Y2CuZn3 [Pmm2] was studied in DFT-r2SCAN, where its CIE 1976 lightness equals 85, its a* value equals -4, its CIELAB b* equals 26 and its C* (CIELAB color) equals 26.
In1 Mg1 S4 Y1 [Imma, no. 74] was studied in DFT-r2SCAN, where its principal EFG component Vzz at the In site equals -3.93 ×10²¹ V/m², its indium electric field gradient (EFG) asymmetry parameter equals 0.75, its In quadrupolar coupling magnitude equals 73.4 MHz and its highest-frequency In NQR line equals 11.7 MHz.
C₆H₁₈Cl₂O₆P₂Pd [Cc, no. 9] was studied in r2SCAN+SOC, where its SOC-induced valence-band spin splitting equals 3 meV and its magnitude of the conduction-band spin splitting equals 1 meV.
Al1 Cu1 O1 Se1 [P4/nmm, no. 129] was studied in DFT-r2SCAN, where its real part of the dielectric constant at a wavelength of 633 nm equals 12 and its imaginary permittivity ε″ at 633 nm equals 8.5.
Within r2SCAN+rVV10, Ag3 Cl8 Hg2 [C2/m, no. 12] is found to have a nearest-neighbour Hg–Cl distance of 2.46 Å and a nearest-neighbour Ag–Cl distance of 2.55 Å.
Rh2InSn [I4/mmm] was studied in DFT-r2SCAN, where its λ_dip (reflectance) equals 690 nm and its dip reflectivity R_dip equals 47 %.
Al3 Ba2 Ca3 Ge4 [P-62m, no. 189] was studied in DFT-r2SCAN, where its plasma energy equals 2.34 eV, its √⟨v_F²⟩ equals 2.88 ×10⁵ m/s, its resistivity–mean free path product (ρλ) equals 27.9 ×10⁻¹⁶ Ω m², its lowest plasma frequency ωp equals 1.35 eV, its maximum plasma frequency equals 3.57 eV and its ρλ product along the best axis equals 12.9 ×10⁻¹⁶ Ω m².
Ba1 Ga1 Ge2 Mg1 [I-4m2, no. 119] was studied in DFT-r2SCAN, where its elastic tensor component C11 equals 90.4 GPa, its elastic tensor component C12 equals 25.8 GPa, its elastic tensor component C13 equals 39.7 GPa, its elastic tensor component C33 equals 52.3 GPa, its elastic tensor component C44 equals 25.0 GPa and its elastic tensor component C66 equals 34.3 GPa.